LiNdSb2 (P4/nmm) | r2SCAN, with independent particles | k_film(248 nm): 2.29 | refractive index n of the film at 248 nm: 1.92
calcium copper oxide (CaCu2O3) (Cmmm, No. 65), temperature: 300, mass of: Ca, mass: 87.6 | Boltzmann equation in r2SCAN+U, with Ca's mass set to 87.6 | r2SCAN+U BTE mode-averaged phonon linewidth normalized by frequency at 300 K with mass substitution on one element: 4.07 % | fraction of κL due to wave-like tunneling at 300 K from the r2SCAN+U Boltzmann transport equation with one element's atomic mass altered: 8.65 % | four-phonon scattering fraction for heat-carrying phonons at 300 K (BTE, r2SCAN+U, one element's mass changed): 13.2 % | κ-weighted median phonon MFP at 300 K with mass substitution on one element (Boltzmann transport, r2SCAN with Hubbard U): 6.0 nm
Ga4GeSb2Te (I-42m, No. 121) | r2SCAN+rVV10 | mean atomic volume: 27.4 Å^3/atom
barium calcium titanium oxide (BaCaTi2O6) (Amm2, No. 38) | r²SCAN | bulk modulus: 101 GPa
hafnium aluminum carbide (Hf4AlC2) (P63/mmc, No. 194) | r²SCAN | principal plasma energy ratio ħω_p,mid/ħω_p,max: 1 | α_sol (flat surface): 47 % | T_vis (daylight, 10 nm thick film): 35 % | localized surface plasmon resonance quality factor −ε1/ε2 at 633 nm: 0.08 | reflectance R at λ = 633 nm: 52 % | reflectivity difference ΔR between polarisations at λ = 633 nm: 3 points
Zr-Ni-In compound ZrNiIn (P-62m, No. 189) | r²SCAN | net spin moment: 0.00 μB/atom
calcium zinc silicide (Ca2ZnSi) (Amm2, No. 38), spin-orbit: if heavy | r²SCAN | 300 K resistivity of 8-nm-wide square nanowires from r2SCAN, corrected for spin-orbit interaction where applicable: 45.3 μΩ-cm
Ge2MoO5 (P21/c, No. 14) | HSE | computed lowest direct bandgap: 2.50 eV